Simulation summary

PBE0-D3(BJ) gives gaseous [Cd(OiPr)2]2 a shortest Cd–O bond distance between the central atom and a ligand of 2.005 Å, a longest center-to-ligand Cd-O distance of 2.156 Å, an intrinsic atomic orbital (IAO) charge of the central Cd atom of 1.44 e, a QTAIM charge on the central Cd of 1.24 e and a distance between the two central atoms of 3.331 Å.